Within DFT-r2SCAN, GaInPd2Ca (space group P4/nmm) is found to have a modulus of rigidity (G) of 15.7 GPa, a Young's modulus of 44.4 GPa, a Poisson's ratio ν of 0.41, a theoretical density of 7.13 g cm⁻³, a bulk modulus −V(∂P/∂V) of 84.0 GPa and a universal anisotropic index of 0.81. Within DFT-r2SCAN, Pt2La (space group P6/mmm) is found to have a maximum ρλ over the transport axes of 20.8 ×10⁻¹⁶ Ω m² and a charge-current spin polarization Pj of 11 %. Within DFT-r2SCAN, AlRu4Ge3 (space group P4/mmm) is found to have a modulus of rigidity (G) of 65.3 GPa, a Young's modulus of 179 GPa, a Poisson's ratio ν of 0.37, a theoretical density of 9.99 g cm⁻³, a bulk modulus −V(∂P/∂V) of 231 GPa and a universal anisotropic index of 3.9. CuLa3GeS7 (space group P6_3) was studied in DFT-r2SCAN, where its mean Bader effective charge QB of La equals 1.94 e, its mean Bader effective charge QB of Cu equals 0.40 e, its mean Bader effective charge QB of Ge equals 1.44 e and its mean Bader effective charge QB of S equals -1.10 e. YbCeSi2O7 (space group C2) was studied in r2SCAN+U, where its silicon electric field gradient (Vzz) equals 2.21 ×10²¹ V/m² and its EFG asymmetry parameter η at the Si site equals 0.32. FeBaF6 (space group R-3m) was studied in r2SCAN+U, where its magnetization M equals 0.50 μB per atom. Within DFT-r2SCAN, AlGa2Pd4Mg (space group R-3m) is found to have a modulus of rigidity (G) of 45.1 GPa, a Young's modulus of 123 GPa, a Poisson's ratio ν of 0.36, a theoretical density of 8.73 g cm⁻³, a bulk modulus −V(∂P/∂V) of 142 GPa and a universal anisotropic index of 1.5. Within DFT-r2SCAN, Pt3SmB (space group P4mm) is found to have a colour parameter L* of 82, a CIE 1976 a* coordinate of 3, a yellowness (b*) of 3 and a C*ab of 4. ordered HfGa0.5Al0.5 (space group P2_1/m) was studied in DFT-r2SCAN, where its Drude plasma frequency equals 4.80 eV, its RMS Fermi velocity equals 5.66 ×10⁵ m/s, its bulk resistivity × electron mean free path equals 12.7 ×10⁻¹⁶ Ω m², its smallest principal plasma frequency equals 3.67 eV, its maximum plasma energy ħω_p equals 6.25 eV and its figure of merit ρλ along the optimal transport axis equals 7.82 ×10⁻¹⁶ Ω m². IrPtZn4Ge2 (space group P-6m2) was studied in DFT-r2SCAN, where its C_abs/V of a small sphere in water (400–700 nm) equals 12 μm²/μm³ and its C_abs/V of a small sphere in water (700–1350 nm) equals 4.2 μm²/μm³. NpCaNa2Br8 (space group P2/m) was studied in r2SCAN+rVV10, where its μ_0M_s equals 0.091 T. Sr2PdAu3Zn4 (space group P-4m2) was studied in DFT-r2SCAN, where its n(Pd 4d) per atom summed over filled states equals 9.7, its palladium 4d band centre (filled states only, Fermi level at zero) equals -2.80 eV, its n(Au 5d) per atom summed over filled states equals 9.8, its gold 5d band centre (filled states only, Fermi level at zero) equals -4.94 eV, its n(Zn 3d) per atom summed over filled states equals 10 and its zinc 3d band centre (filled states only, Fermi level at zero) equals -7.49 eV.